We ran r2SCAN+rVV10 on BaPd2Sb2 (I4/mmm) and found that its ε_1 at 633 nm is 0.48 and its imaginary dielectric function ε_2(633 nm) is 10.